r²SCAN run on Sc2Mg6N [P-3m1, #164] finished: V/N = 20.5 A^3/atom
r²SCAN run on Fe4Pd5 [I4/mmm, #139] finished: V/N = 13.9 A^3/atom
r²SCAN run on AlHfTe3(01-15) surface [R-3, #148] finished: surface energy per unit area = 0.15 J m⁻²
r²SCAN run on CrTiO2N [Cc, #9], temperature: 300 (remark: without scattering by spins) finished: lattice thermal conductivity along the most conductive direction at 300 K (BTE, r2SCAN) = 20.37 W/(m K), isotopically pure average lattice thermal conductivity at 300 K (r2SCAN, BTE) = 19.51 W/(m K), r2SCAN-BTE κl ∥ a at 300 K = 19.53 W/(m K), BTE-calculated b-direction phonon thermal conductivity κph at 300 K in r2SCAN = 18.66 W/(m K), c-axis phonon thermal conductivity κph at T = 300 K (Boltzmann transport equation, r²SCAN meta-GGA) = 19.13 W/(m K)
GGA-PBEsol run on Hf5Si3 [I4/mcm] finished: V/N = 17.9 A^3/atom
r²SCAN run on fluorite-type copper dialuminide [Fm-3m, #225] finished: calculated density = 4.14 g/cm3, cohesive energy (E_coh) = 3.90 eV per atom, density of states at the Fermi energy = 0.271 per eV per atom; vs lab value: CuAl2 (θ, tetragonal, I4/mcm): density 4.34 g/cm³
r²SCAN run on PrBiHf2O7 [P2_1, #4] finished: calculated density = 8.73 g/cm3
r²SCAN run on Mo3N4 [Pnnm, #58] finished: shear elastic modulus = 182 GPa, Young's modulus of elasticity = 446 GPa
r2SCAN+rVV10 run on ordered AlSb0.75As0.25 [P-43m, #215] finished: ΔEf = -0.30 eV per atom
Boltzmann equation in r2SCAN+U run on FeGeO3 (iron metagermanate) [P-1, #2], temperature: 300 finished: mean fractional phonon linewidth ⟨Γ/ω⟩ at T = 300 K from r²SCAN+U = 1.8 %, relative contribution of phonon coherences to the lattice thermal conductivity at 300 K (BTE, r2SCAN+U) = 3.02 %
Boltzmann equation in r2SCAN run on IrPSe [P2_13, #198], temperature: 300 finished: directionally averaged lattice contribution to the thermal conductivity at 300 K (DFT, r2SCAN) = 39.4 W/(m K), κ_lat along the lowest-conductivity axis (T = 300 K, BTE, r²SCAN) = 39.44 W/(m K), lattice thermal conductivity anisotropy ratio κ_max/κ_min at 300 K (BTE, r2SCAN) = 1.00, ⟨Γ/ω⟩ (phonon BTE, r2SCAN, 300 K) = 0.19 %, off-diagonal share of the lattice thermal conductivity at 300 K from r2SCAN Boltzmann transport = 0.15 %
r²SCAN run on BaLa4O6 [Cmcm, #63] finished: minimum ħω_p over polarizations = 0.33 eV, second-highest principal plasma energy divided by the highest = 0.80, total solar absorptance of a smooth, flat surface = 65 %, light transmittance τv of a layer of thickness 10 nm under daylight illumination = 82 %, localized surface plasmon resonance quality factor −ε1/ε2 at 633 nm = 0.00, reflectance at 633 nm = 20 %